GGA-PBEsol gives CaIrCuSi2 [I-4m2] an in-plane ρλ product of 12.04 10⁻¹⁶ Ω m², an out-of-plane (c-axis) ρλ product of 14.18 10⁻¹⁶ Ω m², an isotropic Poisson ratio (VRH) of 0.305, a v_L (polycrystal) of 5.282 km s⁻¹, a polycrystalline transverse sound velocity of 2.800 km s⁻¹ and a Debye temperature from elastic constants of 368.7 K.
optB86b-vdW gives hcp Cd [P63/mmc] (at 3 GPa) an in-plane ρλ product of 12.76 10⁻¹⁶ Ω m² and an out-of-plane (c-axis) ρλ product of 10.71 10⁻¹⁶ Ω m².